First-principles data

crystal & space group & theory & result \\
\hline
Ca$_2$LaIr$_9$ & #166 & r2SCAN & absorption of a small sphere in water (400 to 700 nm) 12 μm²/μm³; absorption of a small sphere in water (700 to 1350 nm) 3.2 μm²/μm³ \\
Ag$_4$SbTe & #123 & r2SCAN & permittivity at 633 nm (ε1) 3.7; permittivity at 633 nm (ε2) 12 \\
TaNbMo & I4mm & r2SCAN & formation energy -0.13 eV per atom \\
Sr$_2$LaMoO$_6$ & #14 & r2SCAN+U & elastic constant (C46) 10.8 GPa \\
Sr$_2$Pb$_2$GdCu$_3$O$_8$ & #123 & r2SCAN shifted to the HSE06 gap & refractive index at long wavelengths 2.43; electronic permittivity 5.91; refractive index at 589 nm 2.68; birefringence at long wavelengths 0.165; birefringence at 589 nm 0.270; onset of direct absorption at 1 per μm 2.27 eV \\
SrSnO$_3$ (strontium tin oxide) & #167 & r2SCAN & mean electron effective mass 0.35 electron masses \\
CsIn$_2$NpCl$_6$ & #146 & r2SCAN+U & nearest neighbours (Np–Cl) 2.73 Å; nearest neighbours (In–Cl) 3.00 Å; nearest neighbours (Cs–Cl) 3.40 Å \\
Ag$_7$IrF$_{12}$ & #2 & HSE06 & calculated band gap 0.00 eV \\
Ta2RhAu & Pmmm & r2SCAN & calculated band gap 0.00 eV \\
BiPdTeO6 & P-31c & r2SCAN & electrons per atom (filled shells, Bi 6s) 1.8; band centre from the valence band top (filled shells, Bi 6s) -9.33 eV; electrons per atom (filled shells, Bi 6p) 1.2; band centre from the valence band top (filled shells, Bi 6p) -5.39 eV; electrons per atom (filled shells, Pd 4d) 8.2; band centre from the valence band top (filled shells, Pd 4d) -3.63 eV \\
Hf$_3$Zr$_4$Fe$_2$ & #2 & r2SCAN & nearest neighbours (Hf–Fe) 2.54 Å; nearest neighbours (Zr–Zr) 2.71 Å; nearest neighbours (Zr–Fe) 2.76 Å \\
V$_2$O$_3$ (vanadium trioxide) & #1 & r2SCAN+U & elastic constant (C24) 17.1 GPa; elastic constant (C25) 2.5 GPa; elastic constant (C26) 0.9 GPa; elastic constant (C34) 4.1 GPa; elastic constant (C35) -2.7 GPa; elastic constant (C36) 0.2 GPa \\
CuPtCl$_4$ & #15 & r2SCAN+U+rVV10 & mean Bader charge (Cu) 1.00 e; mean Bader charge (Pt) 0.65 e; mean Bader charge (Cl) -0.41 e \\
chalcopyrite CuBSe$_2$ & - & r2SCAN & electron density of states mass 0.46 m_e; effective density of conduction states at 300 K 7.8e+18 per cm³; distance to the next conduction band 0.57 eV; hole mass 0.57 m_e; hole density of states mass 0.56 m_e; effective density of valence states at 300 K 1.1e+19 per cm³ \\
KPaP2 & R-3m & HSE06 & calculated band gap 2.07 eV \\
RbAlTi$_3$O$_8$ & #8 & r2SCAN & mean electron effective mass 3.50 electron masses \\